Simulation summary

Al3B3N5As in P3m1, on the lattice of Al3B3N5P by rev-vdW-DF2 (remark: doubtful: the cells may differ in a second way, such as a distortion that only some of them made, so their differences needn't come from the stated change) → mean distance to the nearest neighbour 1.765 Å, mean distance from the As site to its 3 nearest neighbours 2.152 Å
NiPtW in Imm2, no. 44, under +3.6% shear between [001] and [100] by DFT (PBEsol) → mean distance to the nearest neighbour 2.614 Å, shortest distance from Pt to its first shell of neighbours 2.618 Å, longest distance from Pt to its first shell of neighbours 2.715 Å